Computed values

According to HSE06, CdSe (space group P42/mnm) has a theoretical Eg of 1.68 eV. Experimentally, CdSe (hexagonal, P63mc) has a band gap of 1.74 eV.
At the HSE06 level, Mg2CuPt11Ga2 (space group Cm) (far pair) (remark: doubtful: it includes the strain energy of another functional's geometry) shows a defect pairing energy (negative when pairing is favourable) of -0.277 eV.
At the r2SCAN level, MnP-type palladium monosilicide (space group Pnma) shows an enthalpy of formation of -0.51 eV atom⁻¹. Experimentally, PdSi (Pnma) has a formation enthalpy of -54 kJ/mol, or -0.28 eV/atom.
According to LDA, the (110) surface of CsUAuSe3 (space group Cmcm) (12.0 Å film) has a density of states within about 0.2 eV of the Fermi energy of 1.500 states/eV per atom, a spin polarization P close to the Fermi level of 100 % and a maximum local spin moment of 1.944 μ_B.